First-principles data

r2SCAN meta-GGA run on Y₄SbP₂Se in P2/m finished: average of the 6 shortest interatomic distances from the Sb site = 3.015 Å